Compound	Symmetry	System	Functional	Result
D022 TiAl3	I4/mmm	under biaxial strain of -0.75% in the (001) plane	GGA-PBEsol	in-plane ρ0 × λ (⊥ c) 13.97 10⁻¹⁶ Ω m²; out-of-plane (c-axis) ρλ product 15.11 10⁻¹⁶ Ω m²; strain energy 1.436 meV atom⁻¹; mean biaxial stress (tension positive) -2.158 GPa
trigonal HfZr2CN2	P-3m1	-	r²SCAN	in-plane ρ0 × λ (⊥ c) 9.384 10⁻¹⁶ Ω m²; out-of-plane (c-axis) ρλ product 12.93 10⁻¹⁶ Ω m²; Voigt-Reuss-Hill Poisson ratio ν_VRH 0.218; aggregate compressional wave velocity VP 7.275 km s⁻¹; polycrystalline transverse sound velocity 4.370 km s⁻¹; elastic Debye temperature θD 623.7 K
Pd	-	ε_biax = +2.25% in the (001) plane, all other strains zero	LDA	in-plane ρ0 × λ (⊥ c) 4.131 10⁻¹⁶ Ω m²; out-of-plane (c-axis) ρλ product 4.174 10⁻¹⁶ Ω m²
hexagonal Rh3Pt	P-6m2	-	GGA-PBEsol	in-plane ρ0 × λ (⊥ c) 4.442 10⁻¹⁶ Ω m²; out-of-plane (c-axis) ρλ product 3.704 10⁻¹⁶ Ω m²
rock salt LuS	-	ε_biax = +1.5% in the (001) plane, all other strains zero	GGA-PBEsol	in-plane ρ0 × λ (⊥ c) 9.586 10⁻¹⁶ Ω m²; out-of-plane (c-axis) ρλ product 9.109 10⁻¹⁶ Ω m²; strain energy 7.843 meV atom⁻¹; mean biaxial stress (tension positive) 4.200 GPa
rhombohedral Ba2N	R-3m	-	r²SCAN	in-plane ρ0 × λ (⊥ c) 26.77 10⁻¹⁶ Ω m²; out-of-plane (c-axis) ρλ product 192.6 10⁻¹⁶ Ω m²
AlB2-type MgB2	P6/mmm	+1.6% uniaxial deformation along [0001], cell otherwise fixed	GGA-PBEsol	in-plane ρ0 × λ (⊥ c) 8.257 10⁻¹⁶ Ω m²; out-of-plane (c-axis) ρλ product 11.28 10⁻¹⁶ Ω m²; strain energy 2.095 meV atom⁻¹; uniaxial stress σ (positive in tension) 4.031 GPa
hcp Hf	P63/mmc	-	r²SCAN	in-plane ρ0 × λ (⊥ c) 15.20 10⁻¹⁶ Ω m²; out-of-plane (c-axis) ρλ product 12.24 10⁻¹⁶ Ω m²
AlB2-type YB2	P6/mmm	-	r²SCAN+SOC	in-plane ρ0 × λ (⊥ c) 10.96 10⁻¹⁶ Ω m²; out-of-plane (c-axis) ρλ product 15.04 10⁻¹⁶ Ω m²
Mo	-	under biaxial strain of +0.8% in the (001) plane	LDA	in-plane ρ0 × λ (⊥ c) 5.937 10⁻¹⁶ Ω m²; out-of-plane (c-axis) ρλ product 5.792 10⁻¹⁶ Ω m²
Cu	-	ε_biax = +1.6% in the (001) plane, all other strains zero	r²SCAN	in-plane ρ0 × λ (⊥ c) 6.693 10⁻¹⁶ Ω m²; out-of-plane (c-axis) ρλ product 6.746 10⁻¹⁶ Ω m²; strain energy 5.920 meV atom⁻¹; mean biaxial stress (tension positive) 4.981 GPa
tetragonal RuIrGeSi	P4mm	-	r²SCAN	in-plane ρ0 × λ (⊥ c) 10.61 10⁻¹⁶ Ω m²; out-of-plane (c-axis) ρλ product 9.838 10⁻¹⁶ Ω m²